Calculated properties

## RbMgBi (space group P4/nmm)
DFT (PBEsol) results
K_0: 20 GPa

## zirconium cobalt boride (ZrCo3B) (space group Pm-3m)
DFT (PBEsol) results
volume per atom: 11 A^3/atom

## MnFe2Ni intermetallic (space group I4/mmm)
MEAM (force field) results
volume per atom: 12 A^3/atom

## Ag2CuAuGa8 intermetallic (space group I4/mmm)
r2SCAN+rVV10 results
volume per atom: 18 A^3/atom

## TlMgYCl6 (space group P312)
HSE06 hybrid DFT results
elastic modulus C13: 11.02 GPa
elastic modulus C33: 15.92 GPa
elastic modulus C44: 6.15 GPa
Poisson's ratio ν_H in the Hill approximation: 0.317
longitudinal acoustic velocity (polycrystalline average): 2.900 km s⁻¹
S-wave velocity of the polycrystalline material: 1.502 km s⁻¹

## chromium nitride (Cr3N) (space group P6322), (0001) plane strained biaxially by -4.5%
PET-OMat-S (machine-learned potential) results
softest optical mode frequency at q = 0 (negative if unstable): 121.3 cm-1

## CsK2TlCl4 (space group P2/m)
HISS results
remark: without LO-TO splitting
highest phonon wavenumber at q = 0 (without LO–TO splitting): 155 cm-1

## Ca6Se3TeS2 (space group C2/m)
DFT (PBEsol) results
remark: doubtful
electron band mass: 0.38 m0

## K2CoO2F (space group P-3m1)
HSE06 hybrid DFT results
remark: without LO-TO splitting
highest phonon wavenumber at q = 0 (without LO–TO splitting): 592 cm-1

## B2PAs (space group Pmc21), (001) plane strained biaxially by +2.4%
PBEsol+D3(BJ) results
softest optical mode frequency at q = 0 (negative if unstable): 136.0 cm-1

## Ti2N2O (space group I4/mmm)
SevenNet-0+D3(BJ) (machine-learned potential) results
elastic modulus C11: 188.9 GPa
elastic modulus C12: 200.5 GPa
elastic modulus C13: 131.1 GPa
elastic modulus C33: 208.4 GPa
elastic modulus C44: 18.38 GPa

## La2BiO3 (space group C2/m)
DFT (PBEsol) results
calculated density: 6.637 g/cm3
average nearest-neighbor distance: 2.571 angstrom
mean Bi–neighbor distance (6 nearest neighbors): 3.712 angstrom